{"formula": "Sn3Sb4", "sg": "R-3m", "xc": "r2SCAN+rVV10", "average Sn Bader charge [e]": 0.33, "average Sb Bader charge [e]": -0.25}
{"formula": "RbGeCl₃", "sg": "P2₁/m", "xc": "r2SCAN+rVV10", "average Rb Bader charge [e]": 0.87, "average Ge Bader charge [e]": 1.10, "average Cl Bader charge [e]": -0.66}
{"formula": "RbNaCd₂Sb₂", "sg": "P-3m1", "xc": "r2SCAN+rVV10", "average Rb Bader charge [e]": 0.76, "average Na Bader charge [e]": 0.82, "average Cd Bader charge [e]": 0.17, "average Sb Bader charge [e]": -0.96}
{"formula": "ScPt2", "sg": "Pnma", "xc": "r2SCAN", "average Sc Bader charge [e]": 1.69, "average Pt Bader charge [e]": -0.84}
{"formula": "La4BBrCl4", "sg": "C2/m", "xc": "r2SCAN+rVV10", "average La Bader charge [e]": 1.55, "average B Bader charge [e]": -2.18, "average Br Bader charge [e]": -0.80, "average Cl Bader charge [e]": -0.80}
{"formula": "La₂Pt₄Zn₃In", "sg": "P-4m2", "xc": "r2SCAN", "average La Bader charge [e]": 1.69, "average Pt Bader charge [e]": -1.18, "average Zn Bader charge [e]": 0.29, "average In Bader charge [e]": 0.50}
{"formula": "BaRu4Sn6", "sg": "I-42m", "xc": "r2SCAN", "average Ba Bader charge [e]": 1.17, "average Ru Bader charge [e]": -0.69, "average Sn Bader charge [e]": 0.27}
{"formula": "NaMn₂Cl₅", "sg": "Cmcm", "xc": "r2SCAN+U+rVV10", "average Na Bader charge [e]": 0.89, "average Mn Bader charge [e]": 1.43, "average Cl Bader charge [e]": -0.75}
{"formula": "ordered Na₀.₂Li₀.₈Cl", "sg": "C2/m", "xc": "r2SCAN", "average Na Bader charge [e]": 0.87, "average Li Bader charge [e]": 0.92, "average Cl Bader charge [e]": -0.91}
{"formula": "FeGaF₅", "sg": "C2/m", "xc": "r2SCAN+U", "average Fe Bader charge [e]": 1.63, "average Ga Bader charge [e]": 2.24, "average F Bader charge [e]": -0.77}
{"formula": "CrGeTe6", "sg": "C2/m", "xc": "r2SCAN+rVV10", "average Cr Bader charge [e]": 0.96, "average Ge Bader charge [e]": 0.24, "average Te Bader charge [e]": -0.20}
{"formula": "C₂₀H₁₄OS", "sg": "P2₁/m", "xc": "r2SCAN+rVV10", "average C Bader charge [e]": 0.01, "average H Bader charge [e]": 0.05, "average O Bader charge [e]": -1.21, "average S Bader charge [e]": 0.25}
{"formula": "Y₂Ni₂Te", "sg": "P-6m2", "xc": "r2SCAN", "average Y Bader charge [e]": 1.72, "average Ni Bader charge [e]": -1.02, "average Te Bader charge [e]": -1.39}
{"formula": "Ag₃Zn₆Al", "sg": "P2₁/m", "xc": "r2SCAN", "average Ag Bader charge [e]": -0.38, "average Zn Bader charge [e]": 0.07, "average Al Bader charge [e]": 0.72}
{"formula": "C₆H₈N₁₀", "sg": "P2₁/c", "xc": "r2SCAN+rVV10", "average C Bader charge [e]": 1.53, "average H Bader charge [e]": 0.48, "average N Bader charge [e]": -1.30}
{"formula": "Na₂NiVS₄", "sg": "P-1", "xc": "r2SCAN", "average Na Bader charge [e]": 0.88, "average Ni Bader charge [e]": 0.54, "average V Bader charge [e]": 1.53, "average S Bader charge [e]": -0.96}